DFT results

[PBEsol] MoHfN2 (space group P-6m2): lattice constant a = 2.975 Å, lattice constant c = 5.503 Å
[MACE-MPA-0+D3(BJ) (machine-learned potential)] FeLiRb2F6 (space group P-3m1): elastic constant C44 = 4.63 GPa
[MACE-MPA-0 (machine-learned potential)] NiPtTi2Si2 (space group Pmc2_1), neutral missing Si atom (v(Si)) (site 2 of 2), 24-atom cell, from the pure elements: formation energy = 3.0 eV
[PBE] L10 NiPt (space group P4/mmm), (110) surface, 7.7 Å film: surface energy = 2.0 J/m2
[vdW-DF2] covellite copper(II) sulphide (space group P6_3/mmc): density of states within about 0.4 eV of the Fermi level = 0.303 states/eV per atom
[r2SCAN] Ga2ScInO6 (space group R3): mean electron effective mass = 0.32 m_e
[PBEsol] AlGa4P5 (space group R3m), (11-20) slab, 7.6 Å film (remark: doubtful: it includes the strain energy of another functional's geometry): surface energy = 0.9 J/m2
[LDA] PtRu3 (space group P-6m2), under -1% of biaxial strain in the (0001) plane: density of states within about 0.4 eV of the Fermi level = 0.994 states/eV per atom
[PBEsol] In2ScGa3N6 (space group Cm) (remark: doubtful: the cell and its end members may not have kept one structure): energy of mixing from InGa2N3 and InSc2N3 in the Cm structure = 24.88 meV/atom
[PET-OMat-S (machine-learned potential)] TaCuO3 (space group R-3c), (11-20) slab, 7.8 Å film: surface energy = 0.9 J/m2
[PW91] Zn6SeTe5 (space group C2), (100) surface, 19.1 Å film (remark: doubtful: it includes the strain energy of another functional's geometry): surface energy = 0.3 J/m2
[PBEsol] KN3 (space group C2/m): static dielectric constant = 4; vs experimental value: KN3 (I4/mcm): static permittivity 6.9
[HSE06@PBE] HfO2 (hafnium(IV) oxide) (space group P2_12_12), (010) slab, 7.7 Å film: calculated band gap = 3.5 eV; vs experimental value: bulk HfO2 (phase not stated): band gap 5.8 eV (approximate value)
[HSE06] ZnSe (zinc monoselenide), (110) slab, 5.9 Å film: calculated smallest direct gap = 3.142 eV; vs experimental value: bulk ZnSe (F-43m): band gap 2.69 eV (bulk, UV-Vis absorption)
[PBE] ZnMgSe2 (space group P3m1), (11-20) slab, 6.2 Å film: ionization energy = 6.0 eV
[PBE] GaAl2PAs2 (space group P3m1), (11-20) surface, 7.9 Å film: calculated smallest direct gap = 1.417 eV
[PBEsol] Ti3Zr2N5 (space group C2/m), neutral Ti-on-Zr antisite (Ti(Zr)), 30-atom cell, from the pure elements: formation energy = 0.0 eV
[PBEsol] Zn2EuP2 (space group P-3m1), (11-20) slab, 6.0 Å film: work function = 3.5 eV
[PBE+D3] wurtzite-derived magnesium germanium nitride, (100) slab, 13.8 Å film (remark: doubtful: it includes the strain energy of another functional's geometry): surface energy = 2.0 J/m2
[r2SCAN] SnGeSi4 (space group C2221): formation energy = 0.1 eV/atom
[r2SCAN] Au2Ti (space group I4/mmm), (001) slab, 16.9 Å film: net magnetic moment = 0.3 μB/atom
[PBE] HfZrGe2O8 (space group P422) (remark: doubtful): mean electron effective mass = 1.25 m_e
[PBE] SnInAg (space group Amm2), (010) slab, 6.9 Å film (remark: doubtful): density of states within about 0.2 eV of the Fermi level = 0.370 states/eV per atom
[PBE0@PBE] Al3PN2 (space group Cmc2_1), (110) slab, 10.1 Å film: ionization energy = 6.6 eV